At the HSE06 hybrid DFT level, Mg6ZrS8 (#225) shows a theoretical minimum direct band gap of 3.06 eV, a density of 2.89 g/cm³ and an energy above the convex hull of competing phases of 17 meV atom⁻¹.

According to r2SCAN meta-GGA, MgZr2N3 (#141) has a density of 5.95 g/cm³, an energy above the convex hull of competing phases of 3 meV atom⁻¹, a cohesive energy of 6.32 eV/atom and a D(EF) of 0.17 per eV per atom.